Calculated properties

Calculations on Sb_Hf in rhombohedral CaLa₂HfO₆ (R3) (1-in-4 replacement) with WC yield a cell spin magnetic moment of 1 Bohr magnetons and a largest atomic spin magnetic moment of 0.259 Bohr magnetons.
With HSE06 hybrid DFT, we obtain for the (100) surface of WRu4Al3 (I4/mmm) (6.4 Å film) an electronic DOS in a window of about ±0.2 eV centered on the Fermi energy of 0.391 states/eV per atom.
With PBEsol+D3(BJ), we obtain for a (001)-oriented surface of monoclinic LaAl₃O₆ (C2/c) (8.2 Å thick) an electron affinity (EA) of 2.62 eV.
Calculations on a (110)-oriented surface of orthorhombic PtGeS (Pca2₁) (8.3 Å thick) with rMS-RPBEl (remark: doubtful: it includes the strain energy of another functional's geometry) yield an E_surf of 1.26 J m⁻².
Calculations on a sheet of SnGeSSe (P21/m) (2 layers) with rev-vdW-DF2 yield a cleavage energy E_cl of 0.41 J m⁻².
With BLYP, we obtain for a (112̄0)-oriented surface of rhombohedral ordered Hf₀.₂₅Zr₀.₂₅Ti₀.₅N (R3̄m) (6.2 Å thick) a calculated band gap of 0.00 eV.
Calculations on monoclinic ordered Cd₀.₅Hg₀.₅S₀.₅Se₀.₅ (Cm) with M05 yield a calculated largest E_g near the Fermi energy of 2.017 eV and a calculated electronic gap between occupied and empty levels of 2.017 eV.
With rVV10, we obtain for H substituting for O (site 1 of 3) in SO3 (P21/c) (1 in 24) a substitution energy of 2.19 eV.